Si0.5Ge0.5(100)-(2×1) with its dimer atoms each bearing one Cl, etch step (*Si)2GeCl2 + HCl(g) → (*Si)GeCl3 + *SiH (HCl breaking the Ge-Si back bond; once the site has reacted with 1 Cl2), four-coordinate germanium site, initial bond distances 2.14 and 2.24 Å to chlorine, 2.37 and 2.46 Å to silicon, 1.22 nm² cell / r2SCAN+rVV10 (remark: includes the strain of a crowded layer; one random arrangement of the alloy) / d_Ge-Cl (new bond, product) 2.15 Å / d_Si-H (new bond, product) 1.48 Å